Relaxed structures from a DFT study of these cases:
- an O vacancy with added H near the interface of HfO2 on Si(001)
- an O vacancy near the interface of HfO2 on Si(001)

They can include metastable forms and reference structures, such as a clean host or a free molecule. Learned potentials proposed many of the starting structures, and made any amorphous part.

A periodic cell (H5Hf39O89Si104, net moment 1 μB), relaxed in HSE06:
237
Lattice="10.8885 0 0 0 10.8885 0 -0.3885 -0.5417 31.6355" pbc="T T T"
O 1.323 9.343 0.182
O 1.178 4.13 0.301
Si 7.633 8.39 0.395
Si 0.163 10.481 0.405
Si 5.363 10.718 0.436
Si 2.403 3.071 0.552
Si 5.83 4.969 0.734
Si 10.866 5.183 0.657
Si 2.386 8.219 0.711
Si 7.439 3.177 0.768
Si 1.232 1.311 1.688
Si 9.323 9.48 1.699
Si 6.528 1.333 1.864
Si 9.299 4.028 1.938
Si 3.971 4.103 1.936
Si 6.688 6.796 1.902
Si 3.925 9.506 1.887
Si 1.132 6.74 1.98
Si 8.008 -0.026 3.12
Si 2.543 0.012 3.185
Si 10.719 2.598 3.151
Si 5.272 8.12 3.234
Si 10.616 8.146 3.205
Si 5.205 2.653 3.293
Si 2.578 5.435 3.28
Si 8.04 5.469 3.301
Si 9.346 1.298 4.547
Si 1.182 4.008 4.535
Si 1.146 9.514 4.522
Si 6.657 9.507 4.533
Si 3.863 1.31 4.638
Si 6.617 4.057 4.577
Si 3.901 6.799 4.628
Si 9.371 6.8 4.661
Si 5.279 -0.053 5.922
Si 10.686 -0.048 5.926
Si 7.99 2.678 5.907
Si 10.745 5.389 5.93
Si 2.503 8.158 5.922
Si 2.51 2.687 5.959
Si 5.254 5.405 5.955
Si 7.973 8.159 5.951
Si 1.147 1.32 7.29
Si 6.627 1.319 7.29
Si 3.886 4.044 7.318
Si 9.352 4.04 7.266
Si 1.188 6.762 7.308
Si 6.617 6.782 7.291
Si 3.895 9.488 7.273
Si 9.338 9.494 7.318
Si 2.533 -0.037 8.614
Si 10.69 2.686 8.645
Si 7.993 5.411 8.611
Si 5.235 8.118 8.642
Si 7.972 -0.04 8.676
Si 5.258 2.67 8.659
Si 2.537 5.406 8.689
Si 10.693 8.114 8.661
Si 3.866 1.302 10.004
Si 9.341 1.338 10.014
Si 1.155 4.027 10.032
Si 6.638 4.066 9.975
Si 9.332 6.738 10.016
Si 3.916 6.76 10.04
Si 1.195 9.489 9.981
Si 6.579 9.474 10.016
Si 10.738 -0.024 11.329
Si 7.99 2.731 11.347
Si 5.203 -0.059 11.376
Si 2.518 2.655 11.384
Si 5.279 5.372 11.378
Si 10.691 5.391 11.399
Si 2.541 8.139 11.359
Si 7.918 8.066 11.351
Si 6.547 1.408 12.624
Si 9.33 9.474 12.566
Si 3.906 4.002 12.722
Si 1.218 6.752 12.705
Si 1.173 1.304 12.787
Si 9.334 4.043 12.795
Si 6.599 6.705 12.801
Si 3.863 9.462 12.791
Si 7.961 0.019 13.787
Si 10.663 8.125 13.931
Si 5.219 2.655 14.142
Si 2.606 5.386 14.077
Si 5.191 8.046 14.142
Si 2.517 -0.053 14.188
Si -0.151 2.705 14.157
Si 7.952 5.343 14.209
Si 6.658 9.568 15.134
Si 9.216 1.296 15.273
Si 9.444 6.747 15.385
Si 1.094 9.391 15.4
Si 1.282 4.065 15.506
Si 3.907 1.273 15.596
Si 6.533 3.988 15.605
Si 3.886 6.666 15.626
Si 8.105 8.33 16.416
Si 10.316 10.587 16.528
Si 1.963 7.595 16.626
Si 5.541 -0.033 16.731
Si 0.319 5.855 16.685
Si 7.66 2.27 16.752
Si 2.774 2.874 16.931
Si 5.053 5.122 17.122
O 9.169 9.476 17.178
O 6.629 1.081 17.303
O 6.99 7.626 17.323
O 3.933 3.939 17.619
H 8.367 2.813 17.937
O 10.583 0.408 17.991
H 2.154 8.018 18.031
O 5.02 9.869 17.951
O -0.023 5.438 18.205
O 5.684 5.715 18.514
H 2.575 2.514 18.601
Hf 5.984 7.992 19.011
Hf 9.238 10.237 19.276
Hf 1.039 1.428 19.377
O 7.73 8.978 19.392
O 1.729 10.359 19.47
O 3.925 7.906 19.569
O 10.642 2.871 19.721
Hf 3.715 10.017 19.691
O 8.113 0.899 19.883
O 4.357 1.088 19.885
O 8.596 6.151 19.852
Hf 10.142 4.878 19.954
O 6.009 3.019 20.068
Hf 3.974 3.202 20.24
O 10.125 8.785 20.308
O 2.518 4.603 20.491
Hf 6.858 4.958 20.456
O 8.548 3.775 20.633
O 5.515 9.755 20.619
O 10.563 0.431 20.705
O 6.534 7.121 20.717
Hf 6.269 0.919 20.766
O 2.119 2.008 21.03
O 4.85 5.079 21.078
Hf 3.362 6.643 21.137
Hf 8.385 7.866 21.156
Hf 9.248 2.016 21.356
O 0.371 5.306 21.533
Hf 0.879 9.618 21.458
O 1.544 7.683 21.566
O 2.955 10.105 21.601
O 7.652 9.901 21.878
O 7.358 1.934 22.186
O 4.057 2.906 22.264
Hf 1.684 3.838 22.273
O 4.445 7.706 22.32
O 9.169 6.393 22.413
O -0.196 2.845 22.53
O 6.939 4.95 22.499
O 5.256 0.499 22.628
Hf 3.201 0.889 22.734
Hf 5.724 9.144 22.751
O 3.062 5.47 22.934
O 10.236 8.779 22.856
Hf 0.189 6.801 22.991
O 1.119 -0.199 23.232
Hf 5.041 4.56 23.23
O 7.439 7.982 23.23
O 9.287 0.767 23.361
O 2.055 2.289 23.666
Hf 8.647 9.775 23.705
Hf 7.871 6.034 24.015
Hf 0.234 1.509 24.075
Hf 6.785 1.512 24.09
O 0.889 5.074 24.055
O 1.662 7.756 24.342
O 5.995 3.267 24.412
O 6.7 10.378 24.408
O 3.331 -0.24 24.479
O 5.77 6.016 24.512
O 9.96 6.676 24.834
O 5.004 8.609 24.757
Hf 2.636 6.02 24.948
O 3.695 4.277 25.087
O 8.576 4.443 25.22
Hf 1.684 9.603 25.259
O 0.273 2.883 25.535
O 5.144 1.35 25.594
O 8.011 1.531 25.747
O 8.88 9.63 25.697
O 0.754 0.428 25.774
Hf 10.544 4.827 25.766
O 7.683 7.068 25.837
Hf 4.805 10.288 25.893
Hf 5.709 7.274 26.1
Hf 4.411 3.02 26.396
O 1.44 5.687 26.548
O 3.689 6.853 26.487
Hf 9.444 7.792 26.564
O 0.37 8.745 26.721
Hf 7.832 3.3 26.849
O 3.076 9.517 26.776
O 5.971 4.189 26.909
O 6.252 9.207 27.049
Hf 8.046 -0.127 27.308
O 2.545 2.711 27.34
Hf 0.514 1.844 27.351
O 9.81 3.405 27.354
O 9.927 6.011 27.508
O 4.533 0.322 27.944
O 9.856 0.513 27.855
O 7.135 1.701 28.015
Hf 2.376 6.676 28.122
O 6.146 6.739 28.117
O 8.937 8.921 28.206
O 1.465 0.235 28.542
O 7.857 4.33 28.737
O 3.712 5.288 28.675
Hf -0.039 9.741 28.688
O 4.767 2.95 28.775
Hf 3.149 9.946 28.8
Hf 5.887 4.89 28.891
Hf 10.128 4.641 29.018
O 1.67 8.476 28.985
O 0.567 2.993 29.077
O 6.968 -0.443 29.185
Hf 2.54 3.627 29.16
O 1.242 5.375 29.183
O 4.394 8.449 29.233
Hf 6.375 8.488 29.179
Hf 5.677 1.166 29.276
O 7.484 7.373 30.505
O 10.242 10.25 30.519
O 4.456 -0.023 30.65
O 2.776 2.446 30.757
O 5.386 4.845 30.808
H 7.263 2.293 30.924
O 9.796 5.113 30.913
H 2.65 7 31.192
O 6.088 9.027 31.598

A periodic cell (H5Hf39O89Si104, net moment 1 μB), relaxed in HSE06:
237
Lattice="10.8885 0 0 0 10.8885 0 -0.3885 -0.5417 31.6355" pbc="T T T"
O 1.321 9.334 0.183
O 1.177 4.121 0.302
Si 7.629 8.386 0.392
Si 0.165 10.477 0.403
Si 5.359 10.714 0.436
Si 2.407 3.068 0.548
Si 5.831 4.965 0.732
Si 10.868 5.178 0.657
Si 2.385 8.213 0.714
Si 7.438 3.171 0.77
Si 1.236 1.306 1.689
Si 9.322 9.476 1.696
Si 6.526 1.327 1.867
Si 9.3 4.023 1.938
Si 3.972 4.098 1.936
Si 6.688 6.791 1.903
Si 3.924 9.501 1.89
Si 1.132 6.732 1.984
Si 8.007 -0.034 3.122
Si 2.542 0.006 3.19
Si 10.72 2.591 3.152
Si 5.271 8.114 3.237
Si 10.614 8.14 3.207
Si 5.203 2.647 3.296
Si 2.579 5.427 3.284
Si 8.039 5.463 3.303
Si 9.346 1.291 4.549
Si 1.182 3.999 4.541
Si 1.145 9.507 4.527
Si 6.657 9.5 4.537
Si 3.862 1.303 4.643
Si 6.616 4.05 4.581
Si 3.901 6.791 4.633
Si 9.37 6.793 4.665
Si 5.278 -0.061 5.927
Si 10.684 -0.056 5.931
Si 7.99 2.67 5.912
Si 10.744 5.381 5.934
Si 2.502 8.15 5.927
Si 2.508 2.677 5.968
Si 5.254 5.397 5.962
Si 7.971 8.15 5.957
Si 1.144 1.309 7.301
Si 6.626 1.31 7.296
Si 3.885 4.035 7.325
Si 9.352 4.031 7.272
Si 1.187 6.753 7.314
Si 6.617 6.774 7.299
Si 3.894 9.48 7.279
Si 9.336 9.485 7.325
Si 2.531 -0.05 8.625
Si 7.994 5.401 8.619
Si 7.97 -0.049 8.684
Si 5.257 2.66 8.666
Si 10.686 2.678 8.655
Si 2.535 5.397 8.697
Si 5.232 8.11 8.651
Si 10.692 8.105 8.669
Si 3.865 1.292 10.014
Si 9.337 1.329 10.026
Si 1.154 4.018 10.042
Si 6.638 4.056 9.983
Si 9.333 6.728 10.026
Si 3.913 6.752 10.048
Si 1.195 9.474 9.996
Si 6.577 9.466 10.025
Si 10.74 -0.031 11.339
Si 5.197 -0.071 11.39
Si 2.518 2.645 11.395
Si 7.984 2.72 11.361
Si 5.279 5.364 11.383
Si 10.69 5.378 11.413
Si 2.538 8.12 11.379
Si 7.918 8.056 11.358
Si 6.537 1.399 12.642
Si 9.332 9.464 12.57
Si 3.909 3.995 12.73
Si 1.217 6.729 12.733
Si 1.175 1.296 12.801
Si 9.334 4.028 12.808
Si 6.597 6.696 12.807
Si 3.856 9.45 12.808
Si 7.961 0.01 13.789
Si 10.663 8.119 13.942
Si 2.613 5.36 14.106
Si 2.52 -0.054 14.209
Si -0.142 2.699 14.175
Si 5.214 2.654 14.161
Si 7.95 5.333 14.214
Si 5.189 8.033 14.152
Si 6.657 9.559 15.132
Si 9.218 1.284 15.275
Si 9.44 6.737 15.385
Si 1.09 9.387 15.416
Si 1.302 4.037 15.548
Si 3.902 1.285 15.624
Si 6.535 3.985 15.622
Si 3.889 6.654 15.648
Si 8.095 8.314 16.414
Si 10.293 10.565 16.538
Si 1.959 7.587 16.634
Si 5.545 -0.035 16.727
Si 0.316 5.846 16.68
Si 7.668 2.263 16.754
Si 2.772 2.847 17.034
Si 5.068 5.12 17.159
O 9.15 9.451 17.179
O 6.639 1.072 17.304
O 6.971 7.614 17.313
H 1.579 1.752 17.388
O 3.967 3.927 17.71
H 8.377 2.805 17.937
O 5.025 9.864 17.944
O 10.52 0.381 18.007
H 2.141 8.001 18.043
O -0.038 5.448 18.201
O 5.703 5.73 18.541
Hf 5.982 7.994 19.007
Hf 1.015 1.43 19.334
Hf 9.21 10.238 19.29
O 7.718 8.967 19.385
O 1.725 10.368 19.455
O 3.926 7.93 19.566
O 10.615 2.875 19.692
Hf 3.718 10.046 19.672
O 4.348 1.126 19.837
O 8.587 6.159 19.849
O 8.093 0.912 19.885
Hf 10.135 4.884 19.946
O 6.013 3.043 20.064
Hf 3.978 3.252 20.194
O 10.122 8.789 20.308
O 2.527 4.653 20.462
Hf 6.863 4.979 20.462
O 8.544 3.788 20.638
O 5.513 9.796 20.616
O 10.556 0.44 20.696
O 6.528 7.142 20.734
Hf 6.25 0.969 20.752
O 2.134 2.077 20.927
O 4.852 5.1 21.075
Hf 3.361 6.671 21.13
Hf 8.385 7.871 21.162
Hf 9.244 2.027 21.345
Hf 0.875 9.632 21.442
O 0.372 5.319 21.519
O 1.545 7.699 21.559
O 2.951 10.138 21.579
O 7.682 9.884 21.862
O 7.357 1.95 22.185
O 4.05 2.927 22.229
Hf 1.693 3.858 22.239
O 4.438 7.736 22.32
O 9.17 6.396 22.413
O -0.187 2.854 22.504
O 6.937 4.954 22.506
O 5.256 0.524 22.618
Hf 3.21 0.901 22.722
Hf 5.737 9.156 22.735
O 3.059 5.487 22.922
O 10.246 8.788 22.858
Hf 0.192 6.811 22.984
O 1.121 -0.182 23.217
Hf 5.032 4.569 23.219
O 7.444 7.988 23.239
O 9.288 0.782 23.357
O 2.054 2.304 23.621
Hf 8.656 9.785 23.7
O 0.891 5.087 24.045
Hf 7.871 6.04 24.017
Hf 0.237 1.526 24.056
Hf 6.793 1.522 24.09
O 1.665 7.768 24.334
O 5.961 3.264 24.41
O 6.708 10.39 24.379
O 3.337 -0.218 24.466
O 5.768 6.021 24.509
O 9.963 6.685 24.831
O 5.013 8.622 24.751
Hf 2.637 6.032 24.941
O 3.688 4.287 25.074
O 8.579 4.445 25.219
Hf 1.685 9.616 25.247
O 0.286 2.896 25.521
O 5.164 1.347 25.605
O 8.015 1.54 25.747
O 8.873 9.635 25.695
O 0.757 0.442 25.757
Hf 10.551 4.838 25.759
O 7.688 7.067 25.841
Hf 4.805 10.292 25.89
Hf 5.713 7.282 26.094
Hf 4.429 3.034 26.372
O 1.446 5.698 26.543
O 3.693 6.864 26.48
Hf 9.448 7.799 26.56
O 0.371 8.763 26.707
O 3.075 9.531 26.765
Hf 7.847 3.304 26.858
O 5.985 4.193 26.904
O 6.253 9.213 27.045
Hf 8.052 -0.123 27.311
Hf 0.526 1.853 27.338
O 2.561 2.715 27.326
O 9.827 3.415 27.348
O 9.936 6.02 27.507
O 9.864 0.522 27.847
O 4.54 0.319 27.947
O 7.147 1.704 28.022
Hf 2.391 6.684 28.12
O 6.15 6.742 28.112
O 8.946 8.93 28.203
O 1.471 0.243 28.533
O 7.868 4.333 28.738
O 3.727 5.291 28.666
Hf -0.034 9.751 28.682
O 4.778 2.952 28.773
Hf 3.151 9.952 28.797
Hf 5.896 4.893 28.89
Hf 10.149 4.649 29.015
O 1.669 8.482 28.975
O 0.584 2.998 29.067
Hf 2.558 3.626 29.15
O 6.97 -0.446 29.185
O 1.259 5.379 29.18
O 4.384 8.439 29.219
Hf 6.366 8.488 29.177
Hf 5.682 1.168 29.276
O 7.477 7.371 30.501
O 10.252 10.252 30.517
O 4.455 -0.029 30.647
O 2.782 2.449 30.753
O 5.39 4.842 30.807
H 7.262 2.285 30.926
O 9.807 5.112 30.91
H 2.65 6.997 31.195
O 6.082 9.021 31.596

A periodic cell (H5Hf39O89Si104, charge -1), relaxed in HSE06:
237
Lattice="10.8885 0 0 0 10.8885 0 -0.3885 -0.5417 31.6355" pbc="T T T"
O 6.566 9.638 0.065
O 1.388 9.367 0.174
O 1.213 4.148 0.325
Si 7.673 8.419 0.418
Si 0.204 10.479 0.397
Si 5.489 10.808 0.54
Si 2.426 3.072 0.569
Si 5.877 4.968 0.738
Si 0.005 5.199 0.66
Si 2.454 8.253 0.722
Si 7.5 3.189 0.812
Si 1.255 1.317 1.704
Si 9.381 9.484 1.724
Si 4.016 4.1 1.943
Si 6.721 6.808 1.908
Si 3.985 9.552 1.903
Si 6.625 1.376 1.985
Si 9.344 4.056 1.976
Si 1.182 6.763 1.976
Si 2.577 0.026 3.207
Si 8.087 -0.023 3.182
Si 10.757 2.611 3.18
Si 5.309 8.138 3.25
Si 10.669 8.153 3.229
Si 5.244 2.683 3.349
Si 2.619 5.443 3.284
Si 8.069 5.492 3.328
Si 9.404 1.312 4.599
Si 1.224 4.02 4.559
Si 6.653 4.086 4.622
Si 3.938 6.81 4.644
Si 1.188 9.527 4.553
Si 6.699 9.513 4.564
Si 3.891 1.325 4.67
Si 9.407 6.816 4.686
Si 5.311 -0.046 5.948
Si 8.023 2.689 5.942
Si 2.54 8.164 5.948
Si 10.734 -0.039 5.972
Si 2.541 2.697 5.998
Si 5.285 5.427 5.994
Si 10.776 5.397 5.954
Si 8.009 8.167 5.987
Si 1.182 1.329 7.34
Si 6.654 1.328 7.321
Si 9.385 4.05 7.299
Si 1.217 6.771 7.336
Si 6.649 6.797 7.333
Si 3.927 9.495 7.304
Si 3.917 4.057 7.353
Si 9.369 9.505 7.355
Si 8.022 5.416 8.647
Si 2.565 -0.038 8.658
Si 7.996 -0.031 8.711
Si 5.284 2.676 8.693
Si 10.712 2.694 8.688
Si 2.56 5.414 8.723
Si 5.26 8.129 8.682
Si 10.721 8.12 8.695
Si 3.891 1.309 10.044
Si 6.663 4.071 10.011
Si 1.22 9.486 10.026
Si 9.357 1.346 10.057
Si 1.18 4.035 10.072
Si 9.36 6.743 10.053
Si 3.935 6.769 10.078
Si 6.6 9.487 10.055
Si 5.217 -0.054 11.421
Si -0.125 -0.014 11.364
Si 2.538 2.658 11.427
Si 7.999 2.733 11.396
Si 5.294 5.373 11.41
Si 10.713 5.392 11.442
Si 2.556 8.128 11.416
Si 7.938 8.07 11.38
Si 9.35 9.481 12.587
Si 6.539 1.422 12.68
Si 1.192 1.31 12.835
Si 3.924 4.008 12.767
Si 9.361 4.038 12.834
Si 1.239 6.729 12.776
Si 6.612 6.709 12.825
Si 3.867 9.472 12.838
Si 7.974 0.027 13.801
Si 10.678 8.135 13.96
Si -0.113 2.721 14.216
Si 5.201 2.659 14.215
Si 2.621 5.344 14.165
Si 7.963 5.341 14.224
Si 5.198 8.044 14.167
Si 2.541 -0.029 14.252
Si 6.66 9.58 15.134
Si 9.23 1.3 15.284
Si 9.448 6.748 15.388
Si 1.101 9.404 15.436
Si 1.344 3.997 15.639
Si 6.549 4.003 15.636
Si 3.858 1.33 15.712
Si 3.909 6.666 15.674
Si 8.094 8.327 16.408
Si 10.293 10.576 16.548
Si 1.963 7.591 16.639
Si 5.53 -0.017 16.724
Si 0.326 5.844 16.67
Si 7.672 2.269 16.761
H 1.412 1.583 17.175
Si 5.097 5.136 17.183
O 9.149 9.451 17.173
O 6.635 1.083 17.301
Si 2.708 2.79 17.279
O 6.954 7.639 17.294
O 4.03 3.978 17.765
H 8.38 2.805 17.946
O 5.02 9.867 17.936
O 10.462 0.383 18.026
H 2.123 7.998 18.052
O -0.056 5.473 18.192
O 5.763 5.766 18.547
Hf 5.977 7.999 19.005
Hf 1.06 1.468 19.169
Hf 9.199 10.231 19.3
O 7.714 8.947 19.382
O 1.714 10.395 19.397
O 3.909 7.919 19.546
Hf 3.691 10.035 19.644
O 10.604 2.849 19.667
O 4.317 1.1 19.848
O 8.567 6.153 19.838
O 8.057 0.901 19.85
Hf 10.111 4.862 19.911
O 5.958 3.035 20.031
Hf 3.892 3.234 20.059
O 10.12 8.748 20.276
O 2.484 4.659 20.435
Hf 6.825 4.977 20.423
O 8.508 3.767 20.565
O 5.493 9.787 20.598
O 10.515 0.399 20.699
Hf 6.22 1.001 20.716
O 6.512 7.156 20.749
O 2.108 2.07 20.892
O 4.817 5.106 21.028
Hf 3.326 6.653 21.096
Hf 8.388 7.847 21.149
Hf 9.245 2.015 21.278
Hf 0.834 9.632 21.4
O 0.333 5.287 21.498
O 1.508 7.682 21.536
O 2.902 10.139 21.548
O 7.673 9.852 21.85
O 7.36 1.954 22.138
O 4.004 2.931 22.173
Hf 1.673 3.818 22.187
O 4.393 7.73 22.293
O 9.136 6.357 22.407
O -0.216 2.824 22.483
O 6.902 4.947 22.467
O 5.253 0.542 22.586
Hf 3.214 0.928 22.638
Hf 5.721 9.122 22.677
O 10.187 8.745 22.821
O 3.029 5.462 22.896
Hf 0.162 6.78 22.953
O 1.047 -0.259 23.23
Hf 5.001 4.534 23.16
O 7.413 7.965 23.246
O 9.227 0.769 23.384
O 2.024 2.261 23.586
Hf 8.626 9.756 23.68
Hf 0.204 1.494 24.025
Hf 6.801 1.514 24.033
O 0.855 5.056 24.021
Hf 7.818 6.014 23.992
O 5.979 3.251 24.337
O 1.633 7.723 24.312
O 3.317 -0.23 24.401
O 6.649 10.379 24.364
O 5.711 5.993 24.484
O 4.983 8.583 24.712
O 9.923 6.659 24.813
Hf 2.607 5.979 24.899
O 3.653 4.229 25.051
Hf 1.653 9.604 25.149
O 8.535 4.417 25.188
O 0.236 2.861 25.493
O 5.139 1.356 25.572
O 0.746 0.423 25.741
O 7.974 1.515 25.744
Hf 10.5 4.804 25.722
O 8.815 9.603 25.68
O 7.636 7.015 25.848
Hf 4.815 10.283 25.794
Hf 5.66 7.255 26.068
Hf 4.366 2.994 26.378
O 1.402 5.618 26.503
O 3.642 6.808 26.469
Hf 9.408 7.772 26.529
O 0.326 8.748 26.66
O 3.072 9.473 26.667
Hf 7.788 3.291 26.828
O 5.924 4.177 26.881
O 6.208 9.198 27.014
Hf 8.009 -0.119 27.277
Hf 0.477 1.826 27.308
O 2.498 2.684 27.322
O 9.773 3.383 27.323
O 9.911 5.993 27.488
O 9.832 0.482 27.829
O 4.489 0.322 27.913
O 7.134 1.717 28.02
Hf 2.285 6.595 28.065
O 6.051 6.746 28.123
O 8.907 8.891 28.19
O 1.435 0.198 28.503
Hf -0.082 9.711 28.65
Hf 3.093 9.889 28.617
O 7.82 4.347 28.709
O 3.653 5.268 28.687
O 4.719 2.944 28.75
Hf 5.831 4.879 28.869
O 1.646 8.409 28.896
Hf 10.072 4.608 28.996
O 6.961 -0.44 29.133
O 0.516 2.948 29.061
Hf 2.49 3.584 29.152
O 1.185 5.32 29.167
Hf 6.385 8.498 29.156
Hf 5.637 1.154 29.253
O 4.436 8.618 29.35
O 7.481 7.411 30.518
O 10.259 10.211 30.509
O 4.678 0.193 30.821
O 2.752 2.427 30.754
O 5.414 4.816 30.805
O 9.799 5.079 30.911
H 7.338 2.267 30.988
H 2.714 7.024 31.206
